LAK on r2SCAN+rVV10 geometries run on 2H-WSe2:Fe (P63/mmc, [Fe] = 6.7×10²⁰ cm⁻³, 4.17% of W sites), bulk layered compound, periodically repeated neutral dopant, undoped r2SCAN+rVV10 lattice parameters, site symmetry -6m2, scalar-relativistic (remark: not checked against measurements; another form is close in energy, and other methods may prefer it) finished: majority-spin energy shift due to doping of the lowest-lying state of the split conduction band bottom = -0.612 eV, majority-spin spectral weight of the lowest CBM sublevel = 8 %, change in energy on doping of the second-lowest component of the split majority-spin conduction band edge = 0.065 eV, spectral weight of the second-lowest level into which the conduction band edge splits, majority spin = 67 %, change on doping of the energy of the third-lowest level split off the conduction band edge, majority-spin channel = 0.302 eV, share of spectral weight in the third-lowest sublevel of the split CBM, majority spin = 17 %
TASK on r2SCAN geometries run on 4H-SiC (space group P6₃mc) with 1.56% of the Si atoms replaced by Mg (7.6×10²⁰ cm⁻³), neutral dopants periodically arranged on quasi-cubic sites (4 C neighbors, symmetry 3m), undoped lattice constants from r2SCAN, SOC omitted (remark: not checked against measurements; another form is close in energy, and other methods may prefer it) finished: doping-induced energy shift of the lowest sublevel of the split minority-spin conduction band minimum = 0.014 eV, share of the minority-spin CBM spectral weight carried by the lowest split level = 66 %, minority-spin CB edge shift (doped − undoped), second-lowest split level = 0.098 eV, host CBM character of the second-lowest CBM-derived minority-spin level = 32 %
HSE06 on r2SCAN geometries run on Fd-3m Ge with [Ti_Ge] = 1.4×10²¹ cm⁻³ (3.12% of lattice sites), neutral dopants in a periodic supercell, undoped r2SCAN lattice parameters, without SOC, CBM taken at L (remark: not checked against measurements) finished: doping-induced shift of the lowest level of the split conduction band edge = 0.035 eV, spectral weight of the lowest CBM-derived level = 66 %, ΔEC on doping, 2nd-lowest sublevel of the split edge = 0.528 eV, spectral weight carried by the second-lowest level arising from the conduction-band-edge splitting = 10 %, doping-induced conduction band edge shift ΔEc for the third split level from the bottom = 1.554 eV, third-lowest split CB-edge level spectral weight = 9 %
TASK on r2SCAN geometries run on tin-doped c-SrTiO3 (Pm-3m) (Sn on 12.5% of Ti sites, 2.1×10²¹ Sn atoms per cm³), non-SOC calculation, ordered array of neutral impurities, host at its undoped r2SCAN lattice constants (remark: not checked against measurements; forms that distort the whole host were lower) finished: doping-induced shift of the lowest level of the split conduction band edge = -23.523 eV, spectral weight of the lowest CBM-derived level = 10 %, ΔEC on doping, 2nd-lowest sublevel of the split edge = 0.063 eV, spectral weight carried by the second-lowest level arising from the conduction-band-edge splitting = 59 %, doping-induced conduction band edge shift ΔEc for the third split level from the bottom = 0.688 eV, third-lowest split CB-edge level spectral weight = 27 %